First-principles data

According to r2SCAN, ordered Ba$_{0.5}$Sr$_{0.5}$F$_{2}$ (space group P4/mmm) has a mean linear thermal expansion at 300 K in the full quasi-harmonic approximation by r2SCAN of 20.9 10⁻⁶/K, a share of the positive part of the expansion at 300 K that modes with a negative Grüneisen parameter cancel, by r2SCAN of 0.00 % and a mismatch between 17 × 10⁻⁶/K and the mean linear thermal expansion at 300 K by r2SCAN of 1.8 10⁻⁶/K.
According to r2SCAN+rVV10, PdBr2 (space group Pnma) has a lattice thermal conductivity in its best direction at 300 K by the Boltzmann equation in r2SCAN of 4.12 W/(m K).
According to r2SCAN, Mg$_{4}$RhPd (space group I422) has a bulk modulus of 66 GPa.
According to r2SCAN, Sc$_{2}$Ti$_{3}$Ni$_{4}$ZnSn$_{5}$ (space group Imm2) has a net magnetic moment of 0.00 μB/atom.
At the r2SCAN+rVV10 level, TiO(SeO$_{3}$) (space group Pc) shows a computed band gap of 2.74 eV.
At the GW (G0W0 from r2SCAN) level, KBC$_{5}$ (space group P$\bar{6}$m2) shows a computed band gap of 0.85 eV.
At the r2SCAN+rVV10 level, Sb8O8BrCl3F4 (space group P1) shows a volume of 19.2 Å³/atom.
At the r2SCAN+rVV10 level, a (11$\bar{2}$1)-oriented HP-Bi$_{2}$O$_{3}$ surface shows a surface energy of 0.69 J/m2.